Calculated properties

C12H10Br2CdN2O4 (P-1) by r2SCAN+D3(BJ) (remark: doubtful) -> hole conductivity effective mass (directional harmonic mean) 1.233 mₑ
TiSn2NbSe8 (P3m1) by r2SCAN+D3(BJ) -> density of states within about 0.4 eV of the Fermi energy 0.282 states/eV per atom
elemental silicon (C2/m) by HSE06 -> calculated direct gap E_g,dir 1.266 eV; vs experiment: Si (phase not stated): smallest direct gap = 3.4 eV (4.2 K, at the Γ point)
C4S6 (P2_1/c) by DD-RSH-CAM -> calculated bandgap energy 3.32 eV
MoSrS3 (Pm-3m), pressure: 3 GPa by PBEsol -> volume 20.3 Å3/atom
CaMgZnSi2 (I-4m2), on the lattice of CaAgZnSi2 by r2SCAN -> density of states within about 0.2 eV of the Fermi energy 0.233 states/eV per atom, Hill-averaged shear modulus G_H 46.07 GPa, Young's modulus E in the Hill approximation 116.5 GPa, C11 139.6 GPa, C12 46.12 GPa, C13 52.12 GPa
AlPt2Cd (P4/mmm) by SevenNet-l3i5 (machine-learned potential) -> C44 28.40 GPa, ν_VRH 0.412, longitudinal wave velocity of the polycrystalline aggregate 3.973 km/s, isotropic aggregate V_S 1.535 km/s, Debye temperature derived from elastic moduli 205.3 K
CoMg2Li9O3 (P-3m1) by r2SCAN (remark: doubtful: the run may have ended in a false, metastable or unconverged electronic or spin state) -> lattice parameter a 5.752 angstrom, lattice constant c 6.796 angstrom, volumetric mass density 1.859 g cm⁻³, mean nearest-neighbor separation 2.149 angstrom
WIn3Sc3O12 (R3) by r2SCAN -> formation energy per atom -2.76 eV per atom
NbV5 (P-3m1) by HSE06 -> density of states within about 0.2 eV of the Fermi energy 1.063 states/eV per atom
CrSe2, sheet by PET-OMat-S (machine-learned potential) (remark: not the ground state) -> lowest zone-center optical phonon frequency (negative if imaginary) 132.7 cm-1
MnCrHf2 (Fm-3m) by r2SCAN -> formation energy per atom 0.05 eV per atom